{"compound": "Ni3ZnN", "space_group": "Pm-3m", "system": "(100) surface", "method": "RPBE", "RPBE ΔE_ads(*O) [eV]": 0.41, "energy of adsorption of CO (GGA-RPBE) [eV]": -1.70, "RPBE-calculated ΔE_ads(O) − ΔE_ads(CO) [eV]": 2.10}
{"compound": "W35C36", "space_group": "Cm", "method": "r²SCAN", "average volume per atom [Å³ per atom]": 11}
{"compound": "K2MgBeP2", "space_group": "#72", "method": "r²SCAN", "incompressibility [GPa]": 33}
{"compound": "CsRbAuTl2In4", "space_group": "#129", "method": "r²SCAN+rVV10", "incompressibility [GPa]": 22}